Computed values

gas-phase DEA reaction BClBr2 + e⁻ → BClBr + Br⁻
functional: ωB97M-V//ωB97X-D3(BJ)
remark: not checked against measurements
Eth (thermochemical, 0 K): 1.03 eV

AlN (aluminium nitride), hydrogen substitutional on nitrogen (H_N), +2 charge state, 1 × 10²⁰ defects per cm³, excluding phonon scattering by free carriers
functional: r2SCAN + T-matrix and Boltzmann transport
remark: this method missed its lab check on dopants that give free carriers; the defect's scattering is probably a little low
average rate of phonon scattering by defects at 2 THz: 0.48 ns⁻¹
average rate of phonon scattering by defects at 3 THz: 3.3 ns⁻¹
average rate of phonon scattering by defects at 4 THz: 65 ns⁻¹
average rate of phonon scattering by defects at 6 THz: 160 ns⁻¹
average rate of phonon scattering by defects at 8 THz: 130 ns⁻¹
average rate of phonon scattering by defects at 12 THz: 120 ns⁻¹

the reaction CH3CH2CH3* → CH3CHCH3* + H* on Mo/Si-terminated tetragonal MoSi2(110)
functional: harmonic transition-state theory on optB88-vdW//rev-vdW-DF2
remark: the same calculation in rev-vdW-DF2 missed its lab check on barriers
base-10 logarithm of the forward reaction rate constant in s⁻¹ at 200 °C: 2.0
base-10 logarithm of the forward reaction rate constant in s⁻¹ at 300 °C: 3.7
base-10 logarithm of the forward reaction rate constant in s⁻¹ at 400 °C: 4.9
log₁₀(k_−1/s⁻¹), reverse step, per site with θ = 1 for each reacting adsorbate, T = 300 °C: 7.2
log10 of the reactive sticking probability at 300 °C: -7.1

net reaction W(CH3)6 → W + 6 CH3 (solid W, gas-phase W(CH3)6 and CH3)
functional: ωB97M-V with measured sublimation enthalpies
remark: this method missed its lab check
enthalpy of reaction at 298 K: 6.30 eV

CH3CH2C on the Si-terminated C49-TiSi2(021) surface (a < c < b)
functional: optB88-vdW//rev-vdW-DF2
remark: the same calculation in rev-vdW-DF2 missed its lab check
formation energy relative to CH4(g) and H2(g): 1.90 eV

displacement of 2 H2O from [Ru(H2O)6]²⁺(aq) by C2H8N2(aq) to form [Ru(C2H8N2)(H2O)4]²⁺(aq), ligand, in any protonation state: ethylenediamine
functional: r2SCAN-D4/SMD//B3LYP-D4 with no outer waters
remark: the same calculation in ωB97M-V/SMD missed its lab check; the method's mean absolute error on like measurements is 8.8 log units
log10 K_assoc at T = 25 °C: 24.4

gas-phase dissociative electron attachment e⁻ + GeMe3(SiMe3) → GeMe2(SiMe3) + CH3⁻
functional: r2SCAN-D4//ωB97X-D3(BJ)
remark: not checked against measurements
Eth (thermochemical, 0 K): 3.12 eV

Si(nPr)(OMe)3 adsorbed on bare Mo(110), coverage 0.65 per nm², reacted: split into SiC5H13O2 (on Mo) and CH3O (on Mo), 1 Si-O bond opened
functional: r2SCAN+rVV10
remark: this method missed its lab check; other products may be lower
reactive adsorption energy from the gas (negative if exothermic): -2.48 eV